[r2SCAN meta-GGA] Ir2BeAl (100) surface (space group Fm-3m): work function Φ = 4.46 eV
[r²SCAN+U+rVV10] Mg3BeCr8F48 (space group P-1): formation enthalpy = -2.57 eV/atom
[r2SCAN meta-GGA] Nb5InC2 (space group Immm), (103) surface: surface energy = 2.10 J m⁻²
[LDA against the same mixture relaxed again] Ba2Pd5Au12 (space group R-3m), compare: mixture: LDA decomposition energy (compound minus competing-phase mixture) = 11 meV/atom
[r2SCAN meta-GGA] La2Rh3Ge (01-12) surface (space group R-3m): surface energy = 1.17 J m⁻²
[HSE06 hybrid DFT] Ag2CdSiO4 (space group I-4) (remark: or more): HSE06 minimum direct CB1–CB2 splitting near the CBM = 3 eV, smallest vertical energy difference, up to 5 eV, between the electron band and the next band near the conduction band edge in HSE06 = 5.00 eV
[r²SCAN+rVV10] Ca4BiBr5 (space group C2/m): net magnetization = 0.00 Bohr magnetons per atom
[RPBE] Pt4Zn3Ga (114) surface (space group I4/mmm) (remark: on (114), next to Pt): activation barrier E_a for dissociating gaseous CH4 on the surface, calculated with the RPBE functional = 1.50 eV, E_TS for CH4 dissociation in RPBE = 1.50 eV, RPBE energy of CH4 fragments coadsorbed on neighboring sites = 0.97 eV
[r2SCAN meta-GGA] YHf3N (space group Pm-3m): net magnetization = 0.00 Bohr magnetons per atom
[r2SCAN meta-GGA] Sr3GeO5 (space group P4/ncc): shear modulus μ = 43 GPa, modulus of elasticity = 101 GPa
[r2SCAN meta-GGA] face-centered cubic Pd (111) surface: meta-GGA (r2SCAN) adsorption energy for *H = -0.62 eV, ΔE_ads(CO) at the r²SCAN level = -2.09 eV, r²SCAN adsorption energy difference ΔE_H − ΔE_CO = 1.47 eV
[the study of adsorption in HSE06+D4 (starting from r²SCAN's structures)] Ba2NiUO6 (space group Fm-3m), (110) surface: E_ads(H) from HSE06+D4 = -0.89 eV